According to rev-vdW-DF2//r2SCAN+rVV10, the reaction C2H5* → C2H5(g) (desorption of a radical) at a surface Al atom on otherwise clean AlAs(110) (a neighbouring As bears nothing, 1.36 nm² cell) (remark: not checked against measurements) has a desorption reaction energy of 1.36 eV.